According to rVV10, SSeW in C2/m has a lowest zone-centre optic mode frequency (negative when imaginary) of -187.9 1/cm.
According to PET-OMat-S (machine-learned potential), MgO2Zn in P4/nmm (ε_biax = -1% in the (001) plane) has a mean atomic volume of 9.8 Å³/atom.